## rock-salt NaBr [Fm-3m], Hg substituting for Na, 1 in 16
DFT-PBEsol results
a-axis length: 5.955 Å
⟨d_NN⟩ (dopant site, 6-fold coordination): 3.053 Å
change in average atomic volume: 1.221 %